bare Ru(0001) surface relative to amorphous SiO2 with 4.1 OH nm⁻², initial uptake of (1,3-cyclohexadiene)(methylcyclopentadienyl)iridium with no inhibitor, precursor partial pressure 10 Pa by transition-state theory on rev-vdW-DF2//r2SCAN+rVV10 (no better than guessing on published processes) (remark: this method missed its lab check on sticking probabilities; first steps on ideal surfaces, not a film's selectivity; one patch of a glass that a learned potential made; the limits are for a further step that takes 1 s or no time; the slab has a lower form; this approach missed its lab check on selectivity; uptake on Ru(0001) may be too high) -> lower limit of log10 of the uptake rate on Ru(0001) over that on SiO2 (150 °C) 4.9, lower limit of log10 of the uptake rate on Ru(0001) over that on SiO2 (250 °C) 5.1, lower limit of log10 of the uptake rate on Ru(0001) over that on SiO2 (350 °C) 5.3, upper limit of log10 of the uptake rate on Ru(0001) over that on SiO2 (150 °C) 7.7, upper limit of log10 of the uptake rate on Ru(0001) over that on SiO2 (250 °C) 9.9, upper limit of log10 of the uptake rate on Ru(0001) over that on SiO2 (350 °C) 10.9